{"formula": "ZrTa3C4", "sg": "Pm-3m, #221", "xc": "HISS+SOC", "calculated energy gap [eV]": 0.00}